First-principles data

Calculations on trimethylgallium adsorbed on a full inhibitor layer of (dimethylamino)trimethylsilane (bound by SiMe3(NMe2) + H* → SiC3H9* + C2H7N; 2.8 per nm²), less one molecule per cell, on amorphous SiO2 with 4.1×10¹⁴ OH/cm² (1.45 nm² cell) with r2SCAN+rVV10 (remark: one patch of a glass that a learned potential made; the slab has a lower form) yield a shortest distance from the molecule's Ga to the surface's O of 2.26 Å, a height of the precursor's Ga above the undisturbed layer's top heavy atom of 0.0 Å and a net Bader charge of the adsorbed molecule of -0.02 e.